Ni2SiO4 spinel; r2SCAN+U; energy separation to the next valence band of the same spin: 0.20 eV
PdAs2O6 (space group P-31m); r²SCAN; energy separation to the next valence band of the same spin: 0.00 eV
Mg30CuCaO32 (space group No. 123); r²SCAN; energy separation to the next valence band of the same spin: 0.52 eV
Ba5Yb8Zn4O21 (space group I4/m); r²SCAN; energy separation to the next valence band of the same spin: 0.10 eV
CuNiF5 (space group Immm); r2SCAN+U; energy separation to the next valence band of the same spin: 0.02 eV
MnPbCaCl6 (space group No. 163); r2SCAN+U+rVV10; energy separation to the next valence band of the same spin: 0.24 eV
PuPbK2S4 (space group No. 10); r2SCAN+rVV10; energy separation to the next valence band of the same spin: 0.34 eV
K6Tl3Cl14 (space group P3); r2SCAN+rVV10; energy separation to the next valence band of the same spin: 1.84 eV
Ba3U2VO9 (space group P-3m1); r2SCAN+U; energy separation to the next valence band of the same spin: 0.00 eV
CoBa2Cl6 (space group No. 14); r2SCAN+U+rVV10; energy separation to the next valence band of the same spin: 0.08 eV
AmAgFr2Br6 (space group No. 225); r2SCAN+rVV10; energy separation to the next valence band of the same spin: 0.00 eV
NpMg3Li2S6 (space group No. 12); r²SCAN; energy separation to the next valence band of the same spin: 0.00 eV
IrCaSr2O6 (space group No. 225); r²SCAN; energy separation to the next valence band of the same spin: 0.32 eV
FeZrSbO6 (space group P312); r2SCAN+U; energy separation to the next valence band of the same spin: 0.18 eV
VSnCsBr6 (space group No. 149); r2SCAN+U+rVV10; energy separation to the next valence band of the same spin: 0.14 eV
Cu2MnSnSe3S (space group Cm); r²SCAN; energy separation to the next valence band of the same spin: 0.01 eV